At the r²SCAN+rVV10 with HSE06 band edges level, hydrogen on the selenium site in 2H-WSe$_{2}$ in P6$_{3}$/mmc, No. 194 shows a transition level above valence band (+1/0) of 0.44 eV, a transition level below conduction band (+1/0) of 1.06 eV, a transition level above valence band (0/-1) of 1.01 eV and a transition level below conduction band (0/-1) of 0.49 eV.
According to DFT-HSE06, a native selenium interstitial in Ca$_{3}$SeS$_{2}$ in P-3m1, No. 164 has a transition level above valence band (+2/+1) of 0.32 eV, a transition level below conduction band (+2/+1) of 2.78 eV, a transition level above valence band (+1/0) of 0.45 eV and a transition level below conduction band (+1/0) of 2.66 eV.
According to DFT-HSE06, a beryllium vacancy in ZnBe$_{2}$Se$_{3}$ in Cc, No. 9 (4a (0.0, 0.25, 0.5)) has a transition level above valence band (-1/-2) of 1.03 eV and a transition level below conduction band (-1/-2) of 2.50 eV.
At the PBE0 level, yttrium on the hafnium site neighboring yttrium on the hafnium site in HfO$_{2}$ in Pca2$_{1}$, No. 29 (remark: the host may rearrange around Y_Hf–Y_Hf(+2); the host may rearrange around Y_Hf–Y_Hf(+1)) shows a transition level above valence band (+2/+1) of 0.82 eV.
According to r²SCAN with HSE06 band edges, Al on Zn's site in Zn2GeSiN4 in I-4 (site 2a at 0 0 0) has a transition level above valence band (+1/0) of 3.96 eV and a transition level below conduction band (+1/0) of 0.04 eV.
At the r²SCAN+rVV10 with HSE06 band edges level, selenium on the arsenic site in Ba$_{2}$MgAs$_{2}$ in Cmc2$_{1}$, No. 36 (4a (0, 0.44, 0.8)) shows a transition level above valence band (+1/0) of 1.44 eV and a transition level below conduction band (+1/0) of 0.02 eV.
According to DFT-HSE06, a native oxygen interstitial in GeAt$_{4}$O$_{12}$ in P-1, No. 2 has a transition level above valence band (+1/0) of 1.03 eV, a transition level below conduction band (+1/0) of 2.27 eV, a transition level above valence band (0/-2) of 1.76 eV and a transition level below conduction band (0/-2) of 1.55 eV.
At the DFT-HSE06 level, a gallium antisite on the niobium site in Ba$_{2}$GaNbO$_{6}$ in Fm-3m, No. 225 shows a transition level above valence band (-1/-2) of 0.89 eV and a transition level below conduction band (-1/-2) of 3.92 eV.